Calculated properties

[HISS] oxygen vacancy (V_O) close to the interface between amorphous Al2O3 and amorphous In3GaZn2O8, 5.2 Å from interface 2 in a-In3GaZn2O8, coordinated by 2 In and 2 Zn (remark: one site in one model; shallow levels aren't counted; a lower structure may be missing): stable charge with the Fermi level at the VBM of amorphous In3GaZn2O8 = 2 e, stable charge with the Fermi level at the CBM of amorphous In3GaZn2O8 = 0.00 e
[DFT-r2SCAN] O vacancy with added N near the amorphous HfO2/amorphous In3GaZn2O8 interface, distance from interface 1 into the amorphous In3GaZn2O8: 6.4 Å (remark: one site in one model; shallow levels aren't counted; includes a wider rearrangement of the stack): stable charge with the Fermi level at the VBM of amorphous In3GaZn2O8 = 3 e, stable charge with the Fermi level at the CBM of amorphous In3GaZn2O8 = -1 e